r2SCAN meta-GGA run on WZr₃Si₂Ge₂ (space group Pm, #6) finished: average Zr-site bond length (12 nearest neighbors) = 3.024 Å